Calculated properties

## amorphous SiO2 surface at a coverage of 4.1 OH per nm², Cl atom (in Cl2Sn; bonded to Sn; one of 2 alike) of the adsorbed product of the step O-H* + O-SnCl3* → (O)2SnCl2* + HCl (earlier: SnCl4 binds at O-H and loses Cl as HCl), coverage 0.69 per nm²
HSE06 ΔSCF on r2SCAN+rVV10 geometries results
remark: not checked against measurements; one small patch, and a learned potential made the glass; the surface is metastable, as it has a lower form; the product may have lower forms
chemical shift ΔE_b of the chlorine 2p3/2 binding energy relative to chlorine bonded to tin in SnCl4 vapour: -0.59 eV

## HfO2(001) (monoclinic, fluorinated, bridging F: 7.6 nm⁻²), Cl atom (bonded to Zr, and to Hf of the surface; one of 2 alike) of intact adsorbed ZrCl4, coverage 0.95 per nm²
HSE06 ΔSCF on r2SCAN+rVV10 geometries results
remark: not checked against measurements; one of several forms of this termination; the surface is metastable, as it has a lower form
chemical shift ΔE_b of the chlorine 2p3/2 binding energy relative to chlorine bonded to zirconium in ZrCl4 vapour: -1.28 eV

## hydroxylated wurtzite ZnO(0001), with 5.6 bridging OH per nm², Cl atom (bonded to Zn of the surface; accepting an H bond from O) of reacted SiHCl3 (split into Cl2HSi (on O) and Cl (on Zn)), coverage 0.92 per nm²
PBEsol ΔSCF on r2SCAN+rVV10 geometries results
remark: not checked against measurements; the slab has an unscreened polarization field; other products may be lower
chemical shift ΔE_b of the chlorine 2p3/2 binding energy relative to chlorine bonded to silicon in SiHCl3 vapour: -5.27 eV

## bare Mo(110), Cl atom (in Cl3OW; bonded to W, and to 3 Mo of the surface) of reacted WOCl4 (split into Cl3OW (on Mo) and Cl (on Mo)), coverage 0.89 per nm²
RPBE ΔSCF on r2SCAN+rVV10 geometries results
remark: not checked against measurements; other products may be lower
ΔBE(Cl 2p3/2) vs. Cl bonded to W in WOCl4(g) (adsorbate-free surface work function Φ added): -1.81 eV

## bare β-Ga2O3 (010) surface, Cl atom (in Cl3Hf; bonded to Hf, and to Ga of the surface; one of 2 alike) of reacted HfCl4 (split into Cl3Hf (on Ga and O) and Cl (on Ga)), coverage 0.73 per nm²
r2SCAN ΔSCF on r2SCAN+rVV10 geometries results
remark: not checked against measurements; the surface is metastable, as it has a lower form; other products may be lower
chemical shift ΔE_b of the chlorine 2p3/2 binding energy relative to chlorine bonded to hafnium in HfCl4 vapour: -1.42 eV
initial-state contribution to the Cl 2p3/2 core-level shift relative to Cl bonded to Hf in gas-phase HfCl4: -0.21 eV
final-state component ΔE_final of the Cl 2p3/2 shift from Cl bonded to Hf in HfCl4 gas: -1.21 eV

## hydroxylated monoclinic ZrO2(-111), with 4.5 bridging OH per nm², Cl atom (in Cl4Ta; bonded to Ta) of the adsorbed product of the step O-H* + TaCl5 → O-TaCl4* + HCl, coverage 0.75 per nm²
r2SCAN ΔSCF on r2SCAN+rVV10 geometries results
remark: not checked against measurements; the product may have lower forms
core-level Cl 2p3/2 binding-energy shift relative to Cl bonded to Ta in gaseous TaCl5, a mean over 5 such atoms: -2.85 eV
initial-state Cl 2p3/2 core-level shift vs. Cl bonded to Ta in gas-phase TaCl5, averaged over 5 such atoms: -1.90 eV
ΔBE_final(Cl 2p3/2) vs. Cl bonded to Ta in gas-phase TaCl5, averaged over 5 atoms of this kind: -0.95 eV

## bare Al(111), Cl atom (in Cl3Si; bonded to Si; one of 3 alike) of the adsorbed product of the step SiCl4 → SiCl3* + Cl*, coverage 0.91 per nm²
r2SCAN ΔSCF on r2SCAN+rVV10 geometries results
remark: not checked against measurements; the product may have lower forms
ΔBE(Cl 2p3/2) vs. Cl bonded to Si in SiCl4(g) (adsorbate-free surface work function Φ added): -3.39 eV
Cl 2p3/2 BE shift, initial-state part (adsorbate-free surface WF added, reference: Cl bonded to Si in gas-phase SiCl4): -1.10 eV
Cl 2p3/2 BE shift due to final-state effects, referenced to Cl bound to Si in SiCl4 vapor (WF of the adsorbate-free surface added to the BE): -2.29 eV

## clean TiN(100) surface, Cl atom (in Cl3Si; bonded to Si; one of 2 alike) of the adsorbed product of the step Si2Cl6 → SiCl3* + SiCl3* (SiCl3 = trichlorosilyl), coverage 0.86 per nm²
r2SCAN ΔSCF on r2SCAN+rVV10 geometries results
remark: not checked against measurements; the product may have lower forms; a charge-transfer final state, so the main line may lie higher
ΔBE(Cl 2p3/2) vs. Cl bonded to Si in Si2Cl6(g) (adsorbate-free surface work function Φ added): -3.83 eV
Cl 2p3/2 BE shift due to final-state effects, referenced to Cl bound to Si in Si2Cl6 vapor (WF of the adsorbate-free surface added to the BE): -1.73 eV

## hydroxylated hexagonal La2O3(0001) (10.0 OH/nm²), Cl atom (in AlClHO; bonded to Al; accepting an H bond from O) of the adsorbed product of the step O-AlCl2* + H2O → O-AlCl(OH)* + HCl (earlier: AlCl3 monomer binds at O-H and loses Cl as HCl), coverage 0.83 per nm²
HSE06 ΔSCF on r2SCAN+rVV10 geometries results
remark: not checked against measurements; one of several forms of this termination; the surface is metastable, as it has a lower form; the product may have lower forms; a little less sure, as it converged slowly
chemical shift ΔE_b of the chlorine 2p3/2 binding energy relative to chlorine bonded to aluminum in AlCl3 vapour: -3.44 eV

## clean Pt(111), Cl atom (bonded to 3 Pt of the surface) of the adsorbed product of the step AlCl3 → AlCl2* + Cl*, coverage 0.94 per nm²
RPBE ΔSCF on r2SCAN+rVV10 geometries results
remark: not checked against measurements; the program warned about the relaxation's electronic state; the product may have lower forms
ΔBE(Cl 2p3/2) vs. Cl bonded to Al in AlCl3(g) (adsorbate-free surface work function Φ added): -2.27 eV

## clean NiSi(010) slab (Miller indices referred to the Pnma cell with b shortest), Cl atom (bonded to Ge) of intact adsorbed GeCl4, coverage 0.89 per nm²
r2SCAN ΔSCF on r2SCAN+rVV10 geometries results
remark: not checked against measurements; the thin slab distorts; the surface is metastable, as it has a lower form; partly dissociated, with a bond stretched by over 18%; at best metastable, as a reacted form is lower; a charge-transfer final state, so the main line may lie higher
ΔBE(Cl 2p3/2) vs. Cl bonded to Ge in GeCl4(g) (adsorbate-free surface work function Φ added): -3.14 eV
Cl 2p3/2 BE shift due to final-state effects, referenced to Cl bound to Ge in GeCl4 vapor (WF of the adsorbate-free surface added to the BE): -2.37 eV

## (10-10) surface of GaN with one NH2 group bound to each outermost gallium atom and one hydrogen atom to each outermost nitrogen atom, Cl atom (bonded to Hf; accepting an H bond from N; one of 2 alike) of intact adsorbed HfCl4, coverage 1.01 per nm²
r2SCAN ΔSCF on r2SCAN+rVV10 geometries results
remark: not checked against measurements
chemical shift ΔE_b of the chlorine 2p3/2 binding energy relative to chlorine bonded to hafnium in HfCl4 vapour: -3.40 eV
initial-state contribution to the Cl 2p3/2 core-level shift relative to Cl bonded to Hf in gas-phase HfCl4: -2.15 eV
final-state component ΔE_final of the Cl 2p3/2 shift from Cl bonded to Hf in HfCl4 gas: -1.25 eV

## Si3N4(0001) (β phase, NH2: 6.0 nm⁻², NH: 6.0 nm⁻²), Cl atom (in Cl4Si2; bonded to Si; one of 4 alike) of the adsorbed product of the step N-Si(SiCl3)Cl2* + H → N-Si(SiCl3)Cl* + HCl (earlier: Si2Cl6 binds at N-H and loses Cl as HCl; SiCl3 = trichlorosilyl), coverage 0.67 per nm²
HSE06 ΔSCF on r2SCAN+rVV10 geometries results
remark: not checked against measurements; the product may have lower forms
chemical shift ΔE_b of the chlorine 2p3/2 binding energy relative to chlorine bonded to silicon in Si2Cl6 vapour: -1.91 eV

## clean (111) facet of bixbyite-structured In2O3, Cl atom (bonded to Hf, and to In of the surface) of intact adsorbed HfCl4, coverage 0.56 per nm²
HSE06 ΔSCF on r2SCAN+rVV10 geometries results
remark: not checked against measurements; partly dissociated, with a bond stretched by over 18%; at best metastable, as a reacted form is lower
chemical shift ΔE_b of the chlorine 2p3/2 binding energy relative to chlorine bonded to hafnium in HfCl4 vapour: -2.43 eV

## bare AlN(10-10), Cl atom (bonded to Si, and to Al of the surface; one of 2 alike) of intact adsorbed Si2Cl6, coverage 1.08 per nm²
PBEsol ΔSCF on r2SCAN+rVV10 geometries results
remark: not checked against measurements; at best metastable, as a reacted form is lower
chemical shift ΔE_b of the chlorine 2p3/2 binding energy relative to chlorine bonded to silicon in Si2Cl6 vapour: -0.31 eV

## MgO(111) after surface hydroxylation, with 13.1 OH/nm² in bridging positions, Cl atom (bonded to Mo; one of 2 alike) of intact adsorbed MoO2Cl2, coverage 1.09 per nm²
HSE06 ΔSCF on r2SCAN+rVV10 geometries results
remark: not checked against measurements; a bond of the surface opens; less sure, as electrons probably drifted into a level that the hole pulls down
chemical shift ΔE_b of the chlorine 2p3/2 binding energy relative to chlorine bonded to molybdenum in MoO2Cl2 vapour: -4.80 eV

## bare In0.5Ga0.5As(110), Cl atom (bonded to Mo) of intact adsorbed MoO2Cl2, coverage 0.69 per nm²
HSE06 ΔSCF on r2SCAN+rVV10 geometries results
remark: not checked against measurements; the alloy is an ordered stand-in; less sure, as electrons probably drifted into a level that the hole pulls down
chemical shift ΔE_b of the chlorine 2p3/2 binding energy relative to chlorine bonded to molybdenum in MoO2Cl2 vapour: -3.05 eV

## Ge(100)-(2×1), with one H on each dimer atom, Cl atom (in Cl3Si; bonded to Si; one of 3 alike) of the adsorbed product of the step Ge-H* + SiCl4 → Ge-SiCl3* + HCl, coverage 0.78 per nm²
PBEsol ΔSCF on r2SCAN+rVV10 geometries results
remark: not checked against measurements; the product may have lower forms
chemical shift ΔE_b of the chlorine 2p3/2 binding energy relative to chlorine bonded to silicon in SiCl4 vapour: -2.42 eV

## Si(111), with one F on each top Si atom, Cl atom (in C2H6AlCl; bonded to Al, and to Si of the surface) of reacted AlMe2Cl (turned into C2H6AlClF (with F from the slab, on Si)), coverage 0.87 per nm²
HSE06 ΔSCF on r2SCAN+rVV10 geometries results
remark: not checked against measurements; an idealized termination; other products may be lower
Cl 2p3/2 core-electron binding-energy shift relative to molecular dimethylaluminium chloride in the gas phase, Cl bound to Al: 0.73 eV

## bare anatase TiO2(101), Cl atom (bonded to Si) of intact adsorbed SiHCl3, coverage 0.86 per nm²
HSE06 ΔSCF on r2SCAN+rVV10 geometries results
remark: not checked against measurements; at best metastable, as a reacted form is lower
chemical shift ΔE_b of the chlorine 2p3/2 binding energy relative to chlorine bonded to silicon in SiHCl3 vapour: -0.41 eV

## bare, distorted (100) surface of cubic TaN, Cl atom (in Cl4MoO; bonded to Mo) of reacted MoOCl4 (split into Cl4Mo (on N and Ta) and O (on Ta)), coverage 0.65 per nm²
RPBE ΔSCF on r2SCAN+rVV10 geometries results
remark: not checked against measurements; the thin slab distorts; the surface is metastable, as it has a lower form; the slab is probably too thin, so it may be 0.4 eV off; other products may be lower
ΔBE(Cl 2p3/2) vs. Cl bonded to Mo in MoOCl4(g) (adsorbate-free surface work function Φ added): -5.13 eV

## Ir(111) slab with a p(2×2) array of O adatoms in threefold fcc positions (¼ monolayer), Cl atom (bonded to Ta; Cl-Ta 2.28 Å; one of 2 alike) of intact adsorbed TaCl5, coverage 0.98 per nm²
r2SCAN ΔSCF on r2SCAN+rVV10 geometries results
remark: not checked against measurements; at best metastable, as a reacted form is lower; a bond of the surface opens
ΔE_B(Cl 2p3/2) + Φ(adsorbate-free surface), relative to the average over 5 Cl bonded to Ta in gaseous TaCl5: -2.08 eV
initial-state part of the Cl 2p3/2 shift (relative to Cl bonded to Ta in gaseous TaCl5, a mean over 5 such atoms, after adding the adsorbate-free surface's work function): -0.52 eV
final-state (screening) part of the Cl 2p3/2 shift (relative to Cl bonded to Ta in gaseous TaCl5, a mean over 5 such atoms, after adding the adsorbate-free surface's work function): -1.56 eV

## (0001) face of ruthenium with 25% of its hcp hollows filled by oxygen in a 2×2 superstructure, Cl atom (in Cl4W; bonded to W, and to Ru of the surface) of reacted WCl6 (split into Cl4W (on O and Ru) and 2 × Cl (on Ru)), coverage 0.99 per nm²
RPBE ΔSCF on r2SCAN+rVV10 geometries results
remark: not checked against measurements; other products may be lower
ΔBE(Cl 2p3/2) vs. Cl bonded to W in WCl6(g) (adsorbate-free surface work function Φ added): -1.44 eV

## clean GaAs(110) surface, Cl atom (bonded to Al, and to Ga of the surface) of intact adsorbed AlMe2Cl, coverage 0.74 per nm²
r2SCAN ΔSCF on r2SCAN+rVV10 geometries results
remark: not checked against measurements
Cl 2p3/2 core-electron binding-energy shift relative to molecular dimethylaluminium chloride in the gas phase, Cl bound to Al: -1.32 eV
initial-state part of the Cl 2p3/2 shift (relative to Cl bonded to Al in gaseous AlMe2Cl): 0.91 eV
final-state (screening) part of the Cl 2p3/2 shift (relative to Cl bonded to Al in gaseous AlMe2Cl): -2.23 eV